Computed values

Task: estimate the DFT (LDA) result for a 2D form of monoclinic CrSeI [P2₁/m, monoclinic] (1 ML).
Answer: average electron effective mass 0.52 mₑ

Task: estimate the DFT-PBEsol result for monoclinic Y₂ScAlO₆ [P2₁/c, monoclinic].
Answer: average electron effective mass 1.26 mₑ

Q: What does r2SCAN+D3(BJ) give for rhombohedral ZrSHBr [R3m, rhombohedral]?
A: The average electron effective mass is 0.92 mₑ.

Q: What does r2SCAN+D3(BJ) give for a sheet of Bi2STeI2 [Pm] (1 layer)?
A: The average electron effective mass is 0.27 mₑ.